Simulation summary

crystal & symmetry & functional & largest lasting moment of a d shell in the paramagnet [μB] & largest instantaneous moment of a d shell [μB] & mass enhancement of the quasiparticles \\
\hline
titanium aluminum niobium oxide (TiAlNb2O8) & C222, #21 & PBEsol+DMFT & 0.140 & 1.372 & 1.063 \\